| Compound | Symmetry | Case | Theory | Remark | Result | observed |
|---|---|---|---|---|---|---|
| La2Ir2Cu | No. 12 | neutral Cu-on-Ir antisite defect (Cu_{Ir}), 30-atom cell | r2SCAN+SOC | - | density of electronic states g(E) within roughly 0.4 eV on either side of the Fermi level 0.606 states/eV per atom | - |
| MgLaNO (100) | No. 29 | 5.7 Å film | HISS | - | theoretical minimum direct band gap 2.768 eV | - |
| WMoS3Se | No. 26 | two-dimensional (2D) nanosheet, 1 layer | r2SCAN+D3(BJ)-ATM | - | heat of formation -0.9 eV per atom | - |
| MgGdAg | P-62m | (10-10) surface, 6.6 Å film | PBEsol+SOC | not the ground state; doubtful: the cell's symmetry or starting geometry may have kept it from a lower structure | magnetic moment per atom 2.5 Bohr magnetons per atom | - |
| MgTi2CrIr2Al2 | No. 115 | substitutional Mn on the Ir site (Mn_{Ir}) (14-fold site), 1 in 8 | DFT-r2SCAN | - | largest local spin magnetic moment μ_spin 2.984 Bohr magnetons | - |
| In2AlAsSb2 | No. 6 | neutral vacancy on the Al sublattice (V_{Al}) (next to 2 As and 2 Sb), 24-atom cell, from the pure elements | DFT-r2SCAN | doubtful | energy of formation 2.7 eV | - |
| In2Ga3P2As3 | No. 8 | substitutional Zn on the In site (Zn_{In}) (next to 3 As and 1 P), 1 in 6 | vdW-DF3-opt2 | doubtful: it includes the strain energy of another functional's geometry | energy of substitution 0.0 eV | - |
| V8W | No. 139 | - | DFT-PBEsol | - | theoretical electronic band gap 0.0 eV | - |
| ZrIr2In | I4/mmm | - | r2SCAN+D3(BJ)-ATM | - | density of electronic states g(E) within roughly 0.2 eV on either side of the Fermi level 0.233 states/eV per atom; mean magnitude of the group velocity on the Fermi surface 8.615 10⁵ m/s | - |
| BaBiSbB2O7 | R3 | - | DFT-HSE06 | doubtful: the cell and its end members may not have kept one structure | ΔE_mix vs. R32 BaSb2B2O7 and R32 BaBi2B2O7 0.355 meV atom⁻¹ | - |
| VPt14Ni | P4/mmm | neutral Pt vacancy (site 4 of 5), 32-atom cell, from the pure elements | PET-OMat-S (machine-learned potential) | - | energy of formation 1.1 eV | - |
| galena (lead monosulfide) | - | (110) surface plane, 10.4 Å film | DFT-r2SCAN | - | ionization energy 4.4 eV | PbS (Fm-3m): ionisation energy 5 eV (photoemission threshold) |
| GaAl2BP4 (11-20) | No. 156 | 7.4 Å film | DFT-HSE06 | - | ionization energy 5.8 eV | - |
| Sc6SnPbS | No. 156 | - | DFT-PBEsol | - | heat of formation -0.8 eV per atom | - |
| SrIr2B2 | No. 70 | neutral vacancy on the Ir sublattice (V_{Ir}), 30-atom cell, from the pure elements | PET-OMat-S (machine-learned potential) | - | energy of formation 2.6 eV | - |
| A15 Ti3Ir | Pm-3n | Mg substituting for Ir, 1 in 8 | DFT-r2SCAN | - | energy of substitution 3.3 eV | - |